Calculated properties

Compound & Space group & Case & Method & Remark & Result \\
\hline
MgPt9Al2 & P4/mmm & neutral Mg-on-Pt antisite (site 2 of 4), 48-atom cell & r²SCAN+SOC & - & average DOS within approximately ±0.4 eV of the Fermi level 0.582 states/eV per atom \\
CoCuO3 & R-3 & Fe substituting for Co, 1 in 8 & r²SCAN+rVV10 & doubtful: the cells may be in different spin or electronic states, so their differences needn't come from the stated change & net spin magnetisation per cell 17 μB \\
MgMnHfSe4 & Imma & neutral Mn vacancy, 28-atom cell & hybrid DFT (HSE06) & - & net spin magnetisation per cell 5 μB; highest spin magnetic moment among all atomic sites 4.516 μB \\
V3Co4Ga & Fmmm & - & DFT (r2SCAN) & - & net magnetization 0.75 μB per atom \\
Pt$_{7}$ZnSi$_{2}$ & I4/mmm & neutral Zn-on-Pt antisite (12-fold site), 30-atom cell & DFT (r2SCAN) & - & average DOS within approximately ±0.4 eV of the Fermi level 0.336 states/eV per atom \\
InGa$_{2}$P$_{3}$ & P2 & neutral vacancy on the Ga sublattice (site 2 of 3), 24-atom cell & hybrid DFT (HSE06) & doubtful: a missing or small moment may come from starting with too little spin, or none & calculated occupied-unoccupied gap 0.000 eV \\
Sc$_{3}$CoPd$_{2}$ & P4/mmm & Fe-on-Co substitution, 1 in 4 & PBEsol+DMFT & - & highest long-lived on-site d-electron moment in the paramagnetic (PM) phase 0.264 μB; largest instantaneous d-shell magnetic moment 1.677 μB \\
Sc$_{3}$NiAu$_{2}$ & P$\bar{3}$m1 & (10$\bar{1}$0) slab, 12.1 Å film & mTASK & - & workfunction 2.66 eV \\
Mg3CdCu6Si2 & P3m1 & - & MACE-MPA-0 (machine-learned potential) & - & heat of formation -0.18 eV per atom \\
Na$_{2}$LiCoH$_{6}$ & P$\bar{3}$m1 & (11$\bar{2}$0) slab, 7.5 Å film & DFT-LDA & - & electron affinity (EA) 3.06 eV \\
TiCu$_{4}$ZnAl$_{2}$ & P4/mmm & neutral vacancy on the Cu sublattice, 32-atom cell, from the pure elements & r²SCAN+D3(BJ)-ATM & doubtful: it includes the strain energy of another functional's geometry & E$_{f}$ 0.95 eV \\
W2MoGe3Si3 & Cm & - & r²SCAN+rVV10 & - & average DOS within approximately ±0.4 eV of the Fermi level 0.144 states/eV per atom \\
Ca$_{2}$Pd$_{2}$Bi & C2/c & (100) slab, 19.4 Å film & MACE-MPA-0 (machine-learned potential) & - & surface formation energy 0.69 J/m² \\
CuIn$_{4}$ & P4/nbm & (001) slab, 5.8 Å film & hybrid DFT (HSE06) & doubtful: it includes the strain energy of another functional's geometry & surface formation energy 0.41 J/m² \\
LaIrSb & P-62m & - & DFT (PBEsol) & - & average DOS within approximately ±0.2 eV of the Fermi level 0.603 states/eV per atom; Hill-averaged shear modulus G$_{H}$ 43.34 GPa; modulus of elasticity (Hill average) 115.9 GPa; elastic stiffness constant C$_{11}$ 167.2 GPa; elastic stiffness constant C$_{12}$ 82.31 GPa; elastic stiffness constant C$_{13}$ 99.50 GPa \\
CoPt$_{2}$ & P$\bar{6}$2m & (10$\bar{1}$0) slab, 12.6 Å film & hybrid DFT (HSE06) & doubtful: it includes the strain energy of another functional's geometry & surface formation energy 1.15 J/m² \\